Computed values

At the GGA-PBEsol level, S substituting for P in FePdP (P4/nmm) (1 in 8) shows a lattice parameter along the a axis of 3.604 Å, a unit cell dimension c of 5.709 Å, an avg. dopant–NN distance (5 neighbors) of 2.176 Å and an atomic volume change ΔΩ/Ω0 of 0.192 %. At the DD-RSH-CAM level, Ga3Al4N7 (C2/m) shows a computed largest Eg near the Fermi energy of 4.323 eV and a computed energy separation between the highest filled and lowest empty states of 4.323 eV. At the r²SCAN level, a neutral B interstitial in Pd2In (C2/m) (36-atom cell, Pd-rich) shows a defect formation enthalpy ΔHf of 1.0 eV. At the HSE12 level, Sn2MnTe4 (C2/m) shows a largest local spin magnetic moment μ_spin of 4.380 μ_B. At the GGA-PBEsol level, a neutral C-on-Co antisite defect in MgRhCo2C (P4/mmm) (relative to the pure elements, supercell of 30 atoms) shows a defect formation enthalpy ΔHf of 2.8 eV. At the EAM (force field) level, Ag9Cu (Pmmm) shows a V/N of 17 A^3/atom. At the r²SCAN+SOC level, a Sb dopant on a Si site (6-fold site) in TaMoSi (P-62m) (1 in every 9 substituted) (remark: doubtful: it includes the strain energy of another functional's geometry) shows an energy of substitution of 3.2 eV. According to r²SCAN+SOC, the (11-20) surface of Be2Hf (P6/mmm) (11.3 Å film) has a work function Φ of 4.3 eV. According to GGA-PBEsol, Y4Ru3Ni (I4/mmm) has a V/N of 19 A^3/atom. According to r²SCAN, a neutral Co monovacancy (site 3 of 4) in Ta3WCo8 (P3m1) (36-atom host supercell) has a DOS within ~0.4 eV of EF of 1.145 states/eV per atom, a DOS spin polarization near EF of -19.45 % and a largest local spin magnetic moment μ_spin of 1.688 μ_B. At the N12 level, a Ni dopant on a Rh site in BaRh2P2 (I4/mmm) (1 in every 10 substituted) shows an energy of substitution of 0.6 eV. According to r²SCAN+SOC, TaRh2 (Cmcm) (remark: doubtful: it includes the strain energy of another functional's geometry) has a formation energy from the elements of -0.6 eV/atom.